{"formula": "MgMnO₃ ilmenite", "xc": "r2SCAN", "remark": "not the ground state", "volume [Å³ per atom]": 9.6}
{"formula": "AlAs₃Ga₂", "sg": "P3̄m1", "xc": "PET-MAD-S 1.6 (machine-learned potential)", "C44 [GPa]": 45.32, "Poisson's ratio (Voigt–Reuss–Hill average)": 0.317, "polycrystalline P-wave velocity [km s⁻¹]": 4.758, "polycrystalline transverse sound velocity [km s⁻¹]": 2.463, "Debye characteristic temperature from elastic data [K]": 309.0}
{"formula": "Ta8AlGaGe2", "sg": "P422", "case": "-1.2% biaxial strain in the (001) plane", "xc": "PBEsol", "lowest ω_opt(Γ) (< 0 if imaginary) [cm^-1]": 92.52}
{"formula": "Ga7As6N", "sg": "I-4m2", "xc": "PET-MAD-S 1.6+D3(BJ) (machine-learned potential)", "C44 [GPa]": 59.50, "Poisson's ratio (Voigt–Reuss–Hill average)": 0.248, "Vickers hardness predicted by an empirical model [GPa]": 6.999, "polycrystalline P-wave velocity [km s⁻¹]": 5.013, "polycrystalline transverse sound velocity [km s⁻¹]": 2.901, "Debye characteristic temperature from elastic data [K]": 350.3}
{"formula": "Nb3Cu2", "sg": "I4/mmm", "xc": "r2SCAN", "electron-phonon resistivity at 300 K [μΩ-cm]": 21.3}
{"formula": "lithia", "sg": "Fm3̄m", "case": "uniaxial strain ∥ [111]: +1.5%", "xc": "PET-OMat-S (machine-learned potential)", "average lattice thermal conductivity at 300 K [W/(m·K)]": 18.38, "lattice thermal conductivity perpendicular to the c axis at 300 K [W/(m·K)]": 19.14, "lattice thermal conductivity in the c direction at 300 K [W/(m·K)]": 16.88, "average lattice thermal conductivity of the isotopically pure crystal at 300 K [W/(m·K)]": 18.94}
{"formula": "BeSe₂Te₃Zn₄", "sg": "Cm", "xc": "PBEsol+U", "volume [Å³ per atom]": 24.1}
{"formula": "MgHg3S4", "sg": "I-42m", "xc": "DD-PBE0", "calculated minimum direct band gap [eV]": 1.271}